DFT results

Task: estimate the LDA result for a (11-20)-oriented surface of rhombohedral ordered ZnS<sub>0.5</sub>Se<sub>0.5</sub> (space group R3m) (d<sub>slab</sub> = 7.8 Å) (remark: doubtful: it includes the strain energy of another functional's geometry).
Answer: surface energy 0.55 J/m²

Q: What does PET-OMat-S (machine-learned potential) give for the (001) surface of FePtSi2 (space group P21) (14.0 Å film)?
A: The surface energy is 1.32 J/m².

Task: estimate the r2SCAN+rVV10 result for the (010) surface of Ni2GeSi (space group Pmc21) (11.5 Å film) (remark: doubtful: it includes the strain energy of another functional's geometry).
Answer: surface energy 2.41 J/m²

Task: estimate the EAM (force field) result for a (100)-oriented surface of tetragonal NiCoFe (space group I4mm) (d<sub>slab</sub> = 3.7 Å).
Answer: surface energy 2.04 J/m²

Task: estimate the LDA result for a (110)-oriented surface of tetragonal CrS<sub>2</sub> (space group I-42d) (d<sub>slab</sub> = 9.0 Å) (remark: doubtful: it includes the strain energy of another functional's geometry).
Answer: surface energy 0.32 J/m²

Q: What does PET-OMAD-S (machine-learned potential) give for a (010)-oriented surface of orthorhombic MoWNb (space group Fmm2) (d<sub>slab</sub> = 6.7 Å)?
A: The surface energy is 2.94 J/m².

Q: What does LDA give for a (100)-oriented surface of orthorhombic NiZrSi<sub>2</sub> (space group Pmn2<sub>1</sub>) (d<sub>slab</sub> = 5.8 Å) (remark: doubtful: it includes the strain energy of another functional's geometry)?
A: The surface energy is 1.88 J/m².

Q: What does MACE-MPA-0 (machine-learned potential) give for a (010)-oriented surface of rhombohedral ordered In<sub>0.5</sub>Ga<sub>0.5</sub>N (space group R-3m) (d<sub>slab</sub> = 9.5 Å)?
A: The surface energy is 1.08 J/m².

Q: What does PET-MAD-S 1.6 (machine-learned potential) give for the (100) surface of HfTiSi2 (space group Pmn21) (3.7 Å film)?
A: The surface energy is 1.98 J/m².

Q: What does GGA-PBEsol give for a (100)-oriented surface of orthorhombic Al<sub>3</sub>As<sub>2</sub>Sb (space group Imm2) (d<sub>slab</sub> = 4.1 Å)?
A: The surface energy is 0.61 J/m².

Task: estimate the GGA-PBE result for a (11-20)-oriented surface of rhombohedral HfTiCN (space group R3m) (d<sub>slab</sub> = 9.5 Å).
Answer: surface energy 3.07 J/m²

Q: What does GGA-PBEsol give for the (110) surface of CuInTe2 (space group I-42d) (4.4 Å film)?
A: The surface energy is 0.33 J/m².

Q: What does GGA-PBE give for the (001) surface of orthorhombic TiNiSi (space group Pnma) (10.5 Å film)?
A: The surface energy is 2.60 J/m².

Q: What does r2SCAN+rVV10 give for a (10-10)-oriented surface of D019 Co<sub>3</sub>Mo (space group P6<sub>3</sub>/mmc) (d<sub>slab</sub> = 4.4 Å) (remark: doubtful: it includes the strain energy of another functional's geometry)?
A: The surface energy is 2.98 J/m².

Task: estimate the LDA result for a (111)-oriented surface of Ni (d<sub>slab</sub> = 13.8 Å).
Answer: surface energy 2.49 J/m²
Experiment gives Ni (Fm-3m) a mean surface energy of 2.385 J/m² (high temperature, printed temperature unit doubtful).

Q: What does GGA-PBE give for the (100) surface of Ru2GeSi (space group P21) (14.3 Å film) (remark: doubtful: it includes the strain energy of another functional's geometry)?
A: The surface energy is 1.72 J/m².

Q: What does r²SCAN give for a (110)-oriented surface of AlAs (d<sub>slab</sub> = 12.2 Å)?
A: The surface energy is 0.86 J/m².

Task: estimate the SevenNet-l3i5 (machine-learned potential) result for a (010)-oriented surface of orthorhombic SnRh<sub>2</sub> (space group Pnma) (d<sub>slab</sub> = 8.4 Å).
Answer: surface energy 1.35 J/m²

Task: estimate the MACE-MPA-0 (machine-learned potential) result for the (001) surface of GaTa4Se8 (space group F-43m) (10.3 Å film).
Answer: surface energy 0.27 J/m²

Task: estimate the GGA-PBEsol result for a (010)-oriented surface of orthorhombic NiPdSi<sub>2</sub> (space group Pmn2<sub>1</sub>) (d<sub>slab</sub> = 10.7 Å).
Answer: surface energy 1.92 J/m²

Task: estimate the revPBE result for a (11-20)-oriented surface of trigonal ordered Ga<sub>0.5</sub>Al<sub>0.5</sub>N (space group P3m1) (d<sub>slab</sub> = 4.7 Å) (remark: doubtful: it includes the strain energy of another functional's geometry).
Answer: surface energy 2.04 J/m²

Task: estimate the GGA-PBE result for the (100) surface of Pd4ZnAl (space group Pmn21) (8.1 Å film) (remark: doubtful: it includes the strain energy of another functional's geometry).
Answer: surface energy 1.41 J/m²

Q: What does GGA-PBE give for a (11-20)-oriented surface of hexagonal AlB<sub>2</sub> (space group P6/mmm) (d<sub>slab</sub> = 6.0 Å) (remark: doubtful: it includes the strain energy of another functional's geometry)?
A: The surface energy is 2.31 J/m².

Task: estimate the GGA-PBE result for the (10-10) surface of Li3Al2GaO6 (space group P31m) (13.9 Å film).
Answer: surface energy 0.97 J/m²

Task: estimate the PET-MAD-S 1.6 (machine-learned potential) result for a (100)-oriented surface of orthorhombic OsS<sub>2</sub> (space group Pnnm) (d<sub>slab</sub> = 13.5 Å).
Answer: surface energy 2.07 J/m²

Task: estimate the GGA-PBEsol result for a (010)-oriented surface of monoclinic ScYN<sub>2</sub> (space group C2/m) (d<sub>slab</sub> = 5.0 Å).
Answer: surface energy 2.74 J/m²

Task: estimate the MACE-MPA-0 (machine-learned potential) result for the (100) surface of RuNiGe2 (space group P21) (4.8 Å film).
Answer: surface energy 1.21 J/m²

Task: estimate the LDA result for the (11-20) surface of MgCdSSe (space group P3m1) (8.4 Å film) (remark: doubtful: it includes the strain energy of another functional's geometry).
Answer: surface energy 0.48 J/m²

Q: What does GGA-PBE give for the (11-20) surface of Mg2SSe (space group P3m1) (8.3 Å film)?
A: The surface energy is 0.46 J/m².

Task: estimate the GGA-PBEsol result for the (10-10) surface of Sc2InN3 (space group P-3m1) (8.5 Å film) (remark: doubtful: it includes the strain energy of another functional's geometry).
Answer: surface energy 2.85 J/m²

Q: What does r²SCAN give for a (101)-oriented surface of tetragonal Fe<sub>2</sub>SrAs<sub>2</sub> (space group I4/mmm) (d<sub>slab</sub> = 11.3 Å) (remark: doubtful: it includes the strain energy of another functional's geometry)?
A: The surface energy is 1.37 J/m².

Q: What does SevenNet-l3i5 (machine-learned potential) give for the (001) surface of β-SbO2 (space group C2/c) (9.1 Å film)?
A: The surface energy is 0.92 J/m².